## ordered Mg0.5Zn0.5SnTe2 [#25]
PET-OMAD-S (machine-learned potential) results
enthalpy of formation: -0.26 eV atom⁻¹

## Ga7N2P2Sb3 [#160]
WC results
remark: doubtful: it includes the strain energy of another functional's geometry
enthalpy of formation: -0.02 eV atom⁻¹

## ordered PbCd3Se2Te1.5S0.5 [#42]
r2SCAN meta-GGA results
enthalpy of formation: -0.58 eV atom⁻¹

## ordered FeAsTe0.5Se0.5 [#2]
MS-B86bl results
remark: doubtful: it includes the strain energy of another functional's geometry
enthalpy of formation: -0.29 eV atom⁻¹